[HSE06 (partly with r²SCAN force constants) + 3- and 4-phonon and isotope scattering] periclase (MgO) (remark: not checked against measurements): average phonon scattering rate at 2 THz and 300 K = 54 ns⁻¹, average phonon scattering rate at 3 THz and 300 K = 140 ns⁻¹, average phonon scattering rate at 4 THz and 300 K = 300 ns⁻¹, average phonon scattering rate at 6 THz and 300 K = 330 ns⁻¹, average phonon scattering rate at 8 THz and 300 K = 370 ns⁻¹, average phonon scattering rate at 12 THz and 300 K = 540 ns⁻¹
[LAK on r²SCAN geometries] amorphous Ga2O3, O atom (neighbours Ga at 1.92 Å (which has 5 O), Ga at 1.94 Å (6 O), Ga at 1.96 Å (5 O); 3.09 Å from the defect) at an O vacancy holding one H (charge +1; as H on metal; the missing O was bonded to 3 Ga; nearest metals Ga at 1.7 Å, Ga at 1.8 Å, Ga at 2.4 Å, Ga at 3.0 Å and Ga at 3.1 Å) (remark: such values missed their lab check; a learned potential made the glass; includes a lasting rearrangement of the glass): C_Q (e²qQ/h) of ¹⁷O = -4.20 MHz, electric field gradient asymmetry parameter = 0.77
[r²SCAN+rVV10] amorphous Al2O3 with 7.2 OH per nm², reaction SiMe(NMe2)3 → SiMe(NMe2)2* + NMe2* (SiMe(NMe2)3 = tris(dimethylamino)(methyl)silane), 1.11 nm² cell (remark: one patch of a glass that a learned potential made; the slab has a lower form): d_TS(Si–O) of the bond formed in the reaction = 1.76 angstrom, d_TS(N–Al) of the bond formed in the reaction = 2.00 angstrom, d_TS(Si–N) of the bond cleaved in the reaction = 2.52 angstrom, lower bound on the imaginary frequency of the transition state = 85 cm⁻¹
[LAK on r²SCAN geometries] amorphous InGaZnO_x (In/Ga/Zn molar ratio 1/3/2), O atom (bonded to 3 Ga at 1.85 to 2.05 Å), pristine, quenched model 2 (remark: such values missed their lab check; a learned potential made the glass): C_Q (e²qQ/h) of ¹⁷O = 3.47 MHz
[DFT-r2SCAN] Al2CuMg [Cmcm] (remark: not checked against measurements): Sharvin conductance per unit area through the (001) plane = 0.673 ×10¹⁵ S/m², Sharvin conductance per unit area through the (100) plane = 0.620 ×10¹⁵ S/m², Sharvin conductance per unit area through the (010) plane = 0.490 ×10¹⁵ S/m², Sharvin conductance per unit area through the (110) plane = 0.617 ×10¹⁵ S/m², Sharvin conductance per unit area through the (101) plane = 0.670 ×10¹⁵ S/m², Sharvin conductance per unit area through the (011) plane = 0.644 ×10¹⁵ S/m²
[DFT-r2SCAN] amorphous InGaZnO4 (a-InGaZnO4), O atom (bonded to 2 In, 1 Ga and 1 Zn; 2.47 Å from the defect) at interstitial H (charge -1; as H on metal; nearest metals Ga at 1.8 Å, In at 2.0 Å, Ga at 2.9 Å, In at 2.9 Å and In at 3.0 Å) (remark: not checked against measurements; a learned potential made the glass; usually not the lowest form at this charge; without the cell's charged background, about 0.2 eV higher per unit of positive charge; with the core hole its sign may differ): O 1s binding energy shift in the initial-state approximation, relative to the O mean in the pristine film = 0.04 eV, O 1s BE shift (initial state only, same atom, defective minus pristine) = -0.20 eV
[rev-vdW-DF2] parallel bilayer of WSi2N4 on MoSi2N4 in AbBcBbA BcCaCcB stacking, stacking order: bottom → top, anions: uppercase, in-plane lattices: strained to match (remark: not checked against measurements): Δφ (electrostatic potential in vacuum, above minus below) = 138.8 mV, interlayer shear mode of rigid layers = 16.2 cm⁻¹, interlayer breathing frequency ω_LB in the rigid-layer model = 30.0 cm⁻¹
[LAK with a full core hole on r²SCAN geometries] amorphous InGaZnO_x (In/Ga/Zn molar ratio 3/1/2), O atom (neighbours Ga at 1.88 Å (which has 4 O), Zn at 1.94 Å (4 O), Ga at 2.07 Å (5 O)), undefected host, quenched structure no. 4, broadening width 1 eV, energies corrected to reproduce the experimental peak in ZnO (remark: such values missed their lab check; a learned potential made the glass): rising-edge energy at 0.25 Mb in the O K-edge absorption spectrum = 532.06 eV, intensity-weighted mean energy of the O K-edge absorption (528–548 eV) = 538.56 eV, E_peak (O K-edge XAS, peak 1 of 4) = 534.7 eV, O K-edge absorption peak energy (2nd of 4 peaks) = 538.5 eV, O K-edge XANES peak position (peak 3 of 4) = 542.9 eV, location of the 4th of 4 maxima in the O K-edge absorption cross-section = 546.0 eV
[PBEsol ΔSCF on r²SCAN+rVV10 geometries] amorphous Si2N2O with 1.7 NH2, 3.4 OH and 3.4 NH per nm², surface Si atom (bonded to 4 N; 2.6 Å below the surface's top heavy atom) (remark: its lab check passed, but had no case like this; one small patch, and a learned potential made the glass; the surface is metastable, as it has a lower form): Si 2p3/2 core-electron binding energy (CEBE) relative to vacuum after calibration to a single measured line = 106.44 eV, ΔE_B(Si 2p3/2) relative to the substrate line = -0.02 eV
[ωB97M-V/SMD//B3LYP-D4 with 12 explicit outer waters and a learned potential's vibrations] aqueous conversion of [RuO(HO2)(O2)(OH)(H2O)2] (octahedral, triplet, ligand bound by 2 O, protonated at O) to [RuO(HO2)(O2)(OH)(H2O)] (trigonal bipyramidal, triplet, ligand bound by 2 O, protonated at O), balanced by liquid water; ligand, in any protonation state: peroxide (remark: not checked against measurements; unsure by about 10 kJ/mol; a ligand is largely a radical, so the oxidation state is only formal): ΔG°(25 °C) = 4.0 kJ/mol
[transition-state theory on HSE06-D3(BJ)//r²SCAN+rVV10 with a ωB97M-V cluster correction] Cl/Si0.5Ge0.5(100)-(2×1) at a coverage of one Cl on each dimer atom, etch step (*Ge)(*Si)(*SiCl)GeCl + HCl(g) → (*Si)(*SiCl)GeCl2 + *GeH (HCl breaking the Ge-Ge back bond), at the Ge that starts bonded to Cl at 2.16, Si at 2.40, Si at 2.47 and Ge at 2.44 Å, whose 2.44 Å bond breaks, 1.22 nm² cell (remark: r2SCAN+rVV10 missed its lab check on barriers; a lower path may exist; one random arrangement of the alloy): log₁₀ of the barrier-crossing rate (s⁻¹ per free site) from the gas phase at 25 °C and 1 Torr = -32.1, log₁₀ of the barrier-crossing rate (s⁻¹ per free site) from the gas phase at 250 °C and 1 Torr = -17.2, log₁₀ of the barrier-crossing rate (s⁻¹ per free site) from the gas phase at 600 °C and 1 Torr = -9.1, log10 of the forward rate constant (s⁻¹) at 25 °C, starting from the adsorbed reactant = -25.4
[ωB97M-V//ωB97X-D3(BJ)] gas-phase dissociation AlMePh → AlPh + CH3 (remark: not checked against measurements): bond dissociation energy (BDE) at 0 K = 1.77 eV
[CCSD(T)//PBE0-D3(BJ)] gas-phase reaction CuF2 → CuF + F (remark: a large T1 diagnostic): reaction enthalpy for bond cleavage at 298 K = 370.9 kJ/mol
[r²SCAN on r²SCAN+rVV10 geometries] dimerized Si(100) (2×1) fully covered by OH/H pairs, one per dimer, with the OH groups in line along one side of the row, surface O atom (bonded to H and Si, and to B of the adsorbate; donating an H bond to O; 0.1 Å below the adsorbate-free surface's top heavy atom) beside intact adsorbed BF3, adsorbate coverage of 0.85 per nm²: ground-state Bader charge of O = -1.51 e, Bader charge of O with the core hole (hole charge included) = -0.92 e
[r²SCAN+rVV10] amorphous AlN, reaction Al-N + H2O → Al-OH + H-N of one molecule with one Al-N bond, at one 1.87 Å bond picked as typical, with the attacked Al bonded to 4 N, and the leaving N to 3 Al at angles of 110° and 114° to the bond, in the product (remark: a learned potential made the glass; other bonds change too; the molecule falls apart with no barrier; the attacked bond doesn't fully break): net charge on the attacked Al by Bader partitioning = 2.45 e, Bader charge on the leaving N atom = -1.97 e, AIM charge on the oxygen atom from the reactant molecule = -1.54 e, Bader charge of the transferred hydrogen = 0.33 e
[detailed balance with unit sticking on r²SCAN+rVV10//rev-vdW-DF2] SiF3N(CH3)2 adsorbed on the Si-terminated CoSi2(111) surface (remark: the same calculation in rev-vdW-DF2 missed its lab check on binding energies): log₁₀ of the desorption rate coefficient in s⁻¹ at 200 °C = 11.4, log₁₀ of the desorption rate coefficient in s⁻¹ at 300 °C = 12.4, log₁₀ of the desorption rate coefficient in s⁻¹ at 400 °C = 13.0
[RPBE ΔSCF on r²SCAN+rVV10 geometries] clean Co(0001), surface Co atom (bonded to H and 9 Co, and to Si of the adsorbate; 0.1 Å above the adsorbate-free surface's top heavy atom; one of 3 alike) beside reacted SiH3(NiPr2) (split into C6H15NSi (on Co) and 2 × H (on Co)), adsorbate coverage of 1.19 per nm² (remark: its lab check passed, but had no case like this; its calibration, in a metal, may not carry over; other products may be lower; about the mean of a spin-split line): binding energy E_b of the cobalt 2p3/2 level with respect to the Fermi energy after calibration to one experimental line = 778.29 eV
[r²SCAN+rVV10] substrate-free Hf0.5Zr0.5O2 film with a thickness of 6 cation layers, cut parallel to the (100) plane of the polar Pca21 crystal, peroxide-forming O adatoms at a coverage of 1 per 26 Å² on each side, polar axis along [001], Hf and Zr on alternating planes (remark: not checked against measurements): average cation Bader charge in cation layer 1 (counted from the positive polar surface) = 2.61 e, average cation Bader charge in cation layer 2 (counted from the positive polar surface) = 2.67 e, average cation Bader charge in cation layer 3 (counted from the positive polar surface) = 2.67 e, average cation Bader charge in cation layer 4 (counted from the positive polar surface) = 2.67 e, average cation Bader charge in cation layer 5 (counted from the positive polar surface) = 2.67 e, average cation Bader charge in cation layer 6 (counted from the positive polar surface) = 2.62 e
[HSE06 on r²SCAN+rVV10 geometries] wurtzite AlN with B on 4.17% of the cation sites, (0001) film at +3% biaxial strain, one quasi-random Al46B2N48 cell, lowest unconstrained path found for polarization reversal in 48 formula units (remark: not checked against measurements): polarization switching barrier = 72.6 meV per formula unit
[rev-vdW-DF2] reaction Ti(N(CH3)2)4* → Ti(CH3NCH2)(N(CH3)2)3* + H* on Si-terminated C54-TiSi2(111) precovered with 17.6 Ti per nm², surface cell area 1.82 nm² (remark: this method missed its lab check on clean surfaces' barriers; the program warned about an electronic state; the barrier may be too high, as the path starts above the reactants' lowest state): activation energy (E_a) relative to the adsorbed reactant state = 0.43 eV
[transition-state theory on rev-vdW-DF2//r²SCAN+rVV10] clean TiN (100) facet, reaction [C2H6N]* + Ru(PhEt)(Et-chd) → [C2H6N]Ru(PhEt)* + Et-chd (Ru(PhEt)(Et-chd) = (1-ethyl-1,4-cyclohexadiene)(ethylbenzene)ruthenium) at a full inhibitor layer of bis(dimethylamino)dimethylsilane (bound by SiMe2(NMe2)2 → SiC4H12N* + C2H6N*; 1.1 per nm²), less one molecule per cell,, in-plane cell area 1.78 nm², pressure of the gas 10 Pa (remark: not checked against measurements; from a constrained structure, not a true saddle; its electronic state is in doubt; with estimated vibrations): lg(k/s⁻¹) for the reaction starting from the adsorbed state, 250 °C = -22.7
[RPBE] hcp Ru (33-67)[1-100] symmetric tilt grain boundary (remark: not checked against measurements): ideal work of separation = 4.26 J m-2
[LAK] PdHg [P213], after r2SCAN structural relaxation: v_F (Fermi-surface average) = 7.43 ×10⁵ m/s
[r²SCAN+rVV10] beta-Si3N4 (10-10) (clean surface), surface Si atom (bonded to 3 N, and to F of the adsorbate; 0.4 Å above the adsorbate-free surface's top heavy atom) beside reacted HF (split into F (on Si) and H (on N)), adsorbate coverage of 0.76 per nm² (remark: other products may be lower): shortest Si–N bond = 1.69 angstrom, d_max(Si–N) = 1.75 angstrom, silicon–fluorine bond distance to the adsorbate = 1.58 angstrom
[r²SCAN+rVV10] polar orthorhombic (Pca21) ZrO2 with Ge on 6.25% of the cation sites, (001) film, equibiaxial strain -1%, one SQS realization, cell contents Zr30Ge2O64: effective number of nearest neighbors of Ge = 5.7, mean bond length at Ge sites = 1.920 angstrom, effective number of nearest neighbors of Zr = 6.6, mean bond length at Zr sites = 2.131 angstrom, effective number of nearest neighbors of O = 3.2, mean bond length at O sites = 2.111 angstrom
[r²SCAN+rVV10] hydroxylated (-111) surface of monoclinic HfO2 with 2.3 terminal OH/nm² and 2.3 bridging OH/nm², band of the bend of OH bonded to two Hf (the highest in wavenumber of 5 such; one mode per cell) at the reacting site after the step O-HfCl3* + H2O → O-HfCl2(OH)* + HCl (earlier: HfCl4 binds at O-H and loses Cl as HCl), cell area 1.3 nm² (remark: such values missed their lab check in r2SCAN+rVV10; the product may have lower forms): harmonic vibrational frequency = 827 cm⁻¹, harmonic frequency ω of the deuterated analog (D for H) = 609 cm⁻¹
[r²SCAN-D4/SMD//B3LYP-D4 with no outer waters] aqueous conversion of [Mn(C6H5N3)(H2O)5]²⁺ (octahedral, sextet, ligand bound by 1 ring N, protonated at ring N) to [Mn(C6H5N3)(H2O)6]²⁺ (pentagonal bipyramidal, sextet, ligand bound by 1 ring N, protonated at ring N), balanced by liquid water; ligand, in any protonation state: benzotriazole (remark: not checked against measurements): ΔG°(25 °C) = 23.1 kJ/mol
[r²SCAN-D4//ωB97X-D3(BJ)] gas-phase ion-pair formation e⁻ + GeMe2Et → GeMeEt⁺ + CH3⁻ + e⁻ (remark: not checked against measurements): thermochemical threshold E_th(0 K) = 9.75 eV
[r²SCAN+rVV10] one O2 molecule on free-standing nanoporous monolayer h-BN (one six-atom ring removed, 6 rim atoms each terminated by one H), dissociated and chemisorbed (remark: bonds of the sheet break open; the molecule pulls one of the sheet's atoms from its place; one such state, which may not be the lowest): COM distance from the sheet midplane = 0.00 angstrom, lateral dist. from CoM to defect center = 0.89 angstrom, Bader charge of the molecule's atoms together = -2.87 e, smallest separation between oxygen in the molecule and boron in the sheet = 1.38 angstrom, smallest separation between oxygen in the molecule and hydrogen in the sheet = 0.97 angstrom, O-O distance between the molecule's formerly bonded atoms = 3.643 Å
[HSE06 on r²SCAN+rVV10 geometries] Si-doped polar orthorhombic (Pca2_1) HfO2 with Si on 3.12% of the cation sites and uncompensated vacancies on 3.12% of the O sites, 0 GPa, one Hf31SiO62 quasirandom supercell, spatially uniform +P to −P switching, cross-plane oxygen motion through Pbcm (remark: not checked against measurements): polarization switching barrier = 194.2 meV per formula unit
[scalar-relativistic r²SCAN] free pair of neutral magnesium and xenon atoms, lowest-energy state found, separate α and β spatial orbitals: ⟨S**2⟩ at r = 0.5 Å = 2.62, ⟨S**2⟩ at r = 0.6 Å = 0.00, ⟨S**2⟩ at r = 0.7 Å = 0.00, ⟨S**2⟩ at r = 0.8 Å = 0.00, ⟨S**2⟩ at r = 0.9 Å = 0.00, ⟨S**2⟩ at r = 1 Å = 0.00
[r²SCAN+rVV10] a rearranged form of fluorinated monoclinic ZrO2(-111), with F, after adsorbing 3.0 HF per nm², 1.33 nm² cell (remark: a rebuilt layer, which a real surface needn't reach; from a provisional projection): H-F ICOHP (avg.), added H attached to 1 F = -7.64 eV, mean ICOBI per H–F bond, added H with 1 F neighbors = 0.52